crystal, case, method, remark, result
"hydroxylated monoclinic HfO2(-111), with 2.3 terminal OH and 2.3 bridging OH per nm²", "I atom (in HfI3; bonded to Hf) of the adsorbed product of the step O-H* + HfI4 → O-HfI3* + HI, coverage 0.76 per nm²", PBEsol ΔSCF on r2SCAN+rVV10 geometries, "its lab check passed, but had no case like this; the product may have lower forms", "core-level I 3d5/2 binding energy (from the vacuum level of the adsorbate-free surface, calibrated to one measured line) 624.10 eV"
adsorbate-free Cu(111), "I atom (in H2ISi; bonded to Si, and to 3 Cu of the surface) of reacted SiH2I2 (split into H2ISi (on Cu) and I (on Cu)), coverage 1.14 per nm²", r2SCAN ΔSCF on r2SCAN+rVV10 geometries, "its lab check passed, but had no case like this; other products may be lower", "core-level I 3d5/2 binding energy (from the Fermi level, calibrated to one measured line) 619.81 eV"
clean Si(100)-p(2×2) with buckled dimers, "I atom (bonded to Si, and to Si of the surface) of intact adsorbed SiI4, coverage 0.85 per nm²", HSE06 ΔSCF on r2SCAN+rVV10 geometries, "its lab check passed, but had no case like this; at best metastable, as a reacted form is lower", "core-level I 3d5/2 binding energy (from the vacuum level of the adsorbate-free surface, calibrated to one measured line) 625.72 eV"
gaseous iodoethane (EtI), "I atom (bonded to C), isolated molecule", PBEsol ΔSCF on r2SCAN+rVV10 geometries, -, "core-level I 3d5/2 binding energy (from the vacuum level, calibrated to one measured line) 626.39 eV; core-level I 3d5/2 binding-energy shift (relative to I bonded to H in gaseous HI) -1.17 eV"